Simulation summary

We ran r²SCAN+rVV10 on the reaction Si-C + H2 → Si-H + H-C of one molecule with one Si-C bond in amorphous SiBCN with 8% H (modelled as Si28B24N54C8H10) (at one 1.77 Å bond picked for a low transition state and for a low product, with the attacked Si bonded to 2 N and 1 C, and the leaving C to 1 B and 2 Si at angles of 110° and 117° to the bond, at the transition state) (remark: the glass is a bond-switching model; other bonds change too; the attacked bond doesn't fully break) and found that its net charge on the attacked Si by Bader partitioning is 2.93 e, its q_Bader(leaving C) is -2.47 e, its partial charge (Bader) on the attacking H of the molecule is -0.43 e and its Bader charge on the transferred H atom is 0.19 e.